DFT results

r2SCAN shifted to the HSE06 gap+SOC gives BaCa2PbCl8 (P2/m) a long-wavelength index of refraction of 1.77, a clamped-ion dielectric permittivity ε(∞) of 3.12, a n(589 nm) of 1.81, a long-wavelength birefringence of 0.033, a refractive-index anisotropy at 589 nm of 0.034 and an Abbe number V<sub>d</sub> of 28.